HF2⁻ attack on the Ge-Ge bond of GeH-Ge in water, at a corner site of a ten-atom Ge cluster capped with H that models a Ge(111) surface (adduct-free direct pathway, 1 M etchant, 3 added explicit waters) was studied in LC-ωPBE-D3(BJ)/SMD//B3LYP-D4 (remark: this method missed its lab check; rough, as its top isn't a saddle; ωB97M-V's barriers for Ge and SiGe are far above those from measured etch rates), where its Gibbs energy barrier at 25 °C (largest rise from the reactants or any minimum reached first) equals 180.8 kJ/mol and its log10 of the Eyring rate per bond in s⁻¹ (25 °C, 1 mol/L of etchant) equals -18.9.
Within r²SCAN-D4/SMD//B3LYP-D4, the aqueous cleavage of the Si-O bond of Si(OH)F2-OSiH3 (a cluster model of SiO2) by HF with H3PO4 (3 further explicit waters, etchant at 1 mol/L, its parts already together, associative path) (remark: this method missed its lab check) is found to have a Gibbs energy barrier at 25 °C (largest rise from the reactants or any minimum reached first) of 32.2 kJ/mol and a log10 of the Eyring rate per bond in s⁻¹ (25 °C, 1 mol/L of preassociated etchant) of 7.2.
Within LC-ωPBE-D3(BJ)/SMD//B3LYP-D4, NH3-assisted hydrolysis of the Si–Ge bond in the SiGe cluster model Si(OH)3-GeH3 in aqueous solution (associative pathway, 3 additional explicit waters, etchant concentration 1 mol/L) (remark: this method missed its lab check; ωB97M-V's barriers for Ge and SiGe are far above those from measured etch rates) is found to have a Gibbs energy barrier at 25 °C (largest rise from the reactants or any minimum reached first) of 62.3 kJ/mol and a log10 of the Eyring rate per bond in s⁻¹ (25 °C, 1 mol/L of etchant) of 1.9.
Si-N bond cleavage in Si(OH)3-N(SiH3)2 (silicon nitride cluster model) by H2O2 in water, O-O bond of H2O2 retained (associative pathway, 3 additional explicit waters, etchant concentration 1 mol/L) was studied in LC-ωPBE-D3(BJ)/SMD//B3LYP-D4 (remark: this method missed its lab check; ωB97M-V's Si-N barriers are far below those from measured etch rates), where its Gibbs energy barrier at 25 °C (largest rise from the reactants or any minimum reached first) equals 101.7 kJ/mol and its log10 of the Eyring rate per bond in s⁻¹ (25 °C, 1 mol/L of etchant) equals -5.0.
Within ωB97M-V/SMD//B3LYP-D4, the aqueous oxidation of the Si-P bond of Si(OH)3-PH2 (a cluster model of phosphorus-doped silicon) by H2O2 (3 extra explicit H2O, [etchant] = 1 M, multistep oxidation pathway) (remark: this method missed its lab check; a lower path may exist) is found to have a Gibbs energy barrier at 25 °C (largest rise from the reactants or any minimum reached first) of 113.8 kJ/mol, a log10 of the Eyring rate per bond in s⁻¹ (25 °C, 1 mol/L of etchant) of -7.1 and a log10 of the second-order Eyring rate constant per bond in L mol⁻¹ s⁻¹ (25 °C, dilute limit) of -7.1.
the aqueous cleavage of the Ge-O bond of Ge(OH)3-OSiH3 (a cluster model of SiGe's oxide) by water (no further explicit waters, etchant at 1 mol/L, an alternative to the lowest path found, associative path) was studied in DLPNO-CCSD(T)/CBS//B3LYP-D4 plus ωB97M-V/SMD solvation (remark: this method missed its lab check), where its Gibbs energy barrier at 25 °C (largest rise from the reactants or any minimum reached first) equals 122.0 kJ/mol.
the aqueous oxidation of the Si-Ge bond of SiH-Ge at a corner of a ten-atom cage cut from silicon and capped with H, as on a (111) face, with Si elsewhere (a cluster model of SiGe) by peracetic acid (one-step oxidation, [etchant] = 1 M, 3 extra explicit H2O) was studied in r²SCAN-D4/SMD//B3LYP-D4 (remark: this method missed its lab check; ωB97M-V's barriers for Ge and SiGe are far above those from measured etch rates), where its Gibbs energy barrier at 25 °C (largest rise from the reactants or any minimum reached first) equals 79.8 kJ/mol and its log10 of the Eyring rate per bond in s⁻¹ (25 °C, 1 mol/L of etchant) equals -1.2.
the aqueous cleavage of the Si-C bond of Si(OH)2F-CH2SiH3 (a cluster model of SiC or SiCO) by water (helped by NH3) (3 further explicit waters, etchant at 1 mol/L, associative path) was studied in r²SCAN-D4/SMD//B3LYP-D4 (remark: this method missed its lab check), where its Gibbs energy barrier at 25 °C (largest rise from the reactants or any minimum reached first) equals 116.1 kJ/mol and its log10 of the Eyring rate per bond in s⁻¹ (25 °C, 1 mol/L of etchant) equals -7.5.
H3PO4 attack on an YF2(H2O)-OY(OH)2(H2O) cluster representing Y2O3 with Y–O bond rupture in aqueous medium (extra explicit H2O: 3, etchant: 1 mol/L, path: alternative to lowest found, mechanism: metal binds incoming group first) was studied in r²SCAN-D4/SMD//B3LYP-D4 (remark: this method missed its lab check; the metal has fewer neighbors than in many solids, so may react far more easily than its film; the metal may hold too few waters; ωB97M-V's barriers on metals are below measured ones; forms with a further bridge, which can be much lower, were left out), where its Gibbs energy barrier at 25 °C (largest rise from the reactants or any minimum reached first) equals 37.6 kJ/mol.
Zn–O cleavage by HCl(aq) in Zn(OH)(H2O)2–OSn(OH)3 (In, Ga, Zn or Sn oxide model cluster, e.g. for IGZO or ITO) (extra explicit H2O: 3, etchant: 1 mol/L, preassociated, pathway: metal binds incoming ligand first) was studied in r²SCAN-D4/SMD//B3LYP-D4 (remark: this method missed its lab check; the metal has fewer neighbors than in many solids, so may react far more easily than its film; the metal may hold too few waters; ωB97M-V's barriers on metals are below measured ones; forms with a further bridge, which can be much lower, were left out), where its Gibbs energy barrier at 25 °C (largest rise from the reactants or any minimum reached first) equals 30.9 kJ/mol and its log10 of the Eyring rate per bond in s⁻¹ (25 °C, 1 mol/L of preassociated etchant) equals 7.4.
the aqueous cleavage of the Si-O bond of Si(OH)3-OGe(OH)3 (a cluster model of SiGe's oxide) by F⁻ with NH4⁺ (3 more waters included explicitly, 1 mol dm⁻³ etchant with its components already associated, proceeds associatively) was studied in ωB97M-V/SMD//B3LYP-D4 (remark: this method missed its lab check), where its Gibbs energy barrier at 25 °C (largest rise from the reactants or any minimum reached first) equals 41.6 kJ/mol and its log10 of the Eyring rate per bond in s⁻¹ (25 °C, 1 mol/L of preassociated etchant) equals 5.5.
Within ωB97M-V/C-PCM//B3LYP-D4, the oxidation of the Ge–Si bond in the SiGe cluster model GeH2(OH)-SiH3 by H2SO5 in aqueous solution (stepwise oxidation mechanism, with 3 additional explicit waters, etchant as a preformed complex at 1 M) (remark: this method missed its lab check; ωB97M-V's barriers for Ge and SiGe are far above those from measured etch rates) is found to have a Gibbs energy barrier at 25 °C (largest rise from the reactants or any minimum reached first) of 82.5 kJ/mol and a log10 of the Eyring rate per bond in s⁻¹ (25 °C, 1 mol/L of preassociated etchant) of -1.7.